HSEsol gives Ba23HgSb8(BO3)8 in Cm an enthalpy of formation of -2.39 eV per atom.

r2SCAN meta-GGA gives a neutral missing nitrogen atom in Hf$_{2}$LuN$_{2}$ in R-3m, no. 166 a change in total supercell magnetisation on introducing a vacancy of 0.00 μ_B.

r2SCAN meta-GGA predicts that the (0001) surface of CsInC4 in P6/mmm has an E$_{surf}$ of 0.19 J m⁻².

r2SCAN meta-GGA gives OsWNb$_{3}$ in R-3m, no. 166 a total magnetic moment per atom of 0.00 Bohr magnetons per atom.

HSE06 hybrid DFT predicts that ZnMg$_{2}$O$_{3}$ in Immm, no. 71 has a V/N of 9.4 Å³ per atom.

r2SCAN meta-GGA predicts that a (001) slab of GaCoLa in P4/nmm, no. 129 has an E$_{vac}$ − E$_{F}$ of 2.24 eV.

r2SCAN meta-GGA gives a neutral missing vanadium atom in lithium orthovanadate in Pmn2$_{1}$, no. 31 (V-rich) a defect formation energy of 13.79 eV.

r2SCAN meta-GGA predicts that MoZrC$_{2}$ in R-3m, no. 166 has a theoretical energy band gap of 0.00 eV.

r2SCAN+rVV10 gives Cs2AgYBr6 in I4/m an enthalpy of formation of -1.82 eV per atom.

r2SCAN meta-GGA gives Al$_{2}$Ga$_{2}$Co in P4mm, no. 99 a ρ$_{calc}$ of 4.96 g/cm^3, an energy above the convex hull of competing phases of 216 meV/atom, a cohesive energy E$_{c}$ of 3.56 eV per atom and a DOS(E$_{F}$) of 0.49 per eV per atom.

r2SCAN meta-GGA gives ScZn$_{3}$N$_{3}$ in P6$_{3}$/mmc, no. 194 an enthalpy of formation of -0.65 eV per atom.

r2SCAN meta-GGA predicts that an isolated Cu solute atom in Ti$_{4}$MgC$_{2}$N$_{3}$ in Immm, no. 71 has an enthalpy of solution of Cu of 3.68 eV, an enthalpy of solution of Cu at saturation of 3.79 eV, a change in supercell volume due to one Cu atom of 0.5 Å^3 and a heat of solution at saturation minus that from the element of 0.11 eV.

r2SCAN meta-GGA predicts that Lu$_{2}$O$_{2}$Te in Amm2, no. 38 has a shear modulus μ of 33 GPa and a modulus of elasticity in tension of 88 GPa.

r2SCAN meta-GGA predicts that PuRb$_{2}$O$_{4}$ in I4/mmm, no. 139 has a V/N of 18.5 Å³ per atom.

an optimally tuned hybrid (PBE-based, with a spin-orbit correction) gives Sr2B5O9(OH)·H2O in P1 an offset of the lowest direct gap above the band gap, calculated with the optimally tuned hybrid of 0.05 eV.

r2SCAN meta-GGA gives a (21-34) slab of MoCa$_{3}$O$_{6}$ in R-3, no. 148 an E$_{surf}$ of 0.95 J m⁻².

r2SCAN+rVV10 predicts that LiCsO in Cmce, no. 64 has a ρ$_{calc}$ of 4.46 g/cm^3, an energy above the convex hull of competing phases of 25 meV/atom and a cohesive energy E$_{c}$ of 3.32 eV per atom.

r2SCAN meta-GGA predicts that TiNiBa$_{2}$O$_{6}$ in R3m, no. 160 has a bulk elastic modulus of 131 GPa.

r2SCAN meta-GGA gives Cu$_{2}$AsO$_{4}$ in I4$_{1}$/amd, no. 141 (remark: the magnetic order is undecided) a highest magnetic moment on any atom of 0.39 μ_B, a magnetic polarization J of 0.15 T, a magnitude of the spin polarisation P at the Fermi energy of 100 % and an energetic preference for ferromagnetism over the lowest-lying alternative ordering of 1 meV per magnetic atom.

r2SCAN meta-GGA predicts that HfPt5Al in P4/mmm has an enthalpy of formation of -0.91 eV per atom.

r2SCAN+rVV10 gives rocksalt cesium fluoride a total magnetic moment per atom of 0.00 Bohr magnetons per atom.

r2SCAN meta-GGA predicts that Co$_{16}$Ta$_{3}$ in R3, no. 146 has a highest magnetic moment on any atom of 1.93 μ_B, a magnetic polarization J of 1.21 T, a magnitude of the spin polarisation P at the Fermi energy of 54 % and an energetic preference for ferromagnetism over the lowest-lying alternative ordering of 89.2 meV per magnetic atom.

the study of a defect (r2SCAN+rVV10, against HSE06's band edges) gives interstitial H in PbMgIn4Te4I4 in P3m1 a ΔH$_{f}$ of the defect at E$_{F}$ = E$_{VBM}$ + E$_{g}$/2 in its most favorable growth limit of 1.53 eV.

r2SCAN meta-GGA predicts that half-Heusler SnPtSc has a bulk elastic modulus of 119 GPa.

r2SCAN meta-GGA gives Zn$_{2}$PtNb$_{4}$ in Cmmm, no. 65 an enthalpy of formation of -0.32 eV per atom.

r2SCAN meta-GGA gives CrB in Cmcm a shear modulus μ of 239 GPa and a modulus of elasticity in tension of 560 GPa.

DFT (PBEsol) predicts that corundum-type titanium(III) oxide has a shear modulus μ of 89 GPa and a modulus of elasticity in tension of 237 GPa. Experimentally, Ti2O3 (R-3c) has a shear modulus of 94.5 GPa.

r2SCAN meta-GGA predicts that Sr3InNb8O16 in P21/m has a total magnetic moment per atom of 0.00 Bohr magnetons per atom.

HSE06 hybrid DFT predicts that FeCr3N4 in P4/mmm has a theoretical energy band gap of 1.52 eV.

r2SCAN+rVV10 predicts that a (105) slab of InLa$_{3}$Te$_{2}$ in Immm, no. 71 has an E$_{surf}$ of 0.79 J m⁻².

r2SCAN meta-GGA predicts that AlSc$_{2}$N$_{3}$ in C2/m, no. 12 has a total magnetic moment per atom of 0.00 Bohr magnetons per atom.

r2SCAN+rVV10 gives Ag$_{2}$Li$_{4}$Na$_{3}$As$_{3}$ in Cc, no. 9 a ρ$_{calc}$ of 4.41 g/cm^3, an energy above the convex hull of competing phases of 79 meV/atom and a cohesive energy E$_{c}$ of 2.63 eV per atom.